First-principles data

An O atom (bonded to 1 In, 1 Ga and 2 Zn; 3.42 Å from the defect) at an O vacancy with one H 3.9 Å away (charge -1; as H on metal; the missing O was bonded to 1 In, 2 Ga and 1 Zn; the metals nearest to the vacant site are Ga at 1.8 Å, In at 2.0 Å, In at 2.2 Å, Zn at 2.5 Å and In at 3.2 Å) in amorphous oxide with a metal composition of In:Ga:Zn = 1:2:1 was studied in LAK on r2SCAN geometries (remark: such values missed their lab check; a learned potential made the glass; the structure isn't a minimum in HSE06; metals trap two of the electrons, and in HSE06 such forms are almost never as stable as charge +1), where its ¹⁷O quadrupole coupling C_Q (eQV_zz/h) equals 1.28 MHz.
An O atom (bonded to 2 Ga and 2 Zn; 3.75 Å from the defect) at an O vacancy with one H 2.4 Å away (charge -1; as H on metal; the missing O was bonded to 3 Ga; the metals nearest to the vacant site are Ga at 1.5 Å, Ga at 1.7 Å, Ga at 2.1 Å, Ga at 3.1 Å and Zn at 3.4 Å) in a-GaZnO (Ga:Zn = 5:1) was studied in LAK on r2SCAN geometries (remark: such values missed their lab check; a learned potential made the glass; metals trap two of the electrons; the sign means little, as η is near 1), where its ¹⁷O quadrupole coupling C_Q (eQV_zz/h) equals -2.65 MHz.
An O atom (bonded to 3 Ga; 4.00 Å from the defect) at interstitial H (charge +1; as a hydroxyl; nearest metals Zn at 2.3 Å, Zn at 2.4 Å, Zn at 2.4 Å, Zn at 2.6 Å and Ga at 3.6 Å) in amorphous Ga-Zn oxide (Ga:Zn = 1:1) was studied in HSE06 on r2SCAN geometries (remark: such values missed their lab check; a learned potential made the glass), where its ¹⁷O quadrupole coupling C_Q (eQV_zz/h) equals 5.00 MHz.
Within LAK on r2SCAN geometries, an O atom (bonded to 4 Zn; 2.41 Å from the defect) at interstitial H (charge -1; as a hydroxyl; nearest metals Zn at 2.4 Å, Zn at 2.4 Å, Zn at 2.7 Å, Zn at 2.8 Å and Zn at 2.9 Å) in a-InZnO (In:Zn = 1:3) (remark: such values missed their lab check; a learned potential made the glass; it may ionize in a larger cell; metals trap two of the electrons, and in HSE06 such forms are almost never as stable as charge +1; includes a lasting rearrangement of the glass) is found to have a ¹⁷O quadrupole coupling C_Q (eQV_zz/h) of -1.56 MHz.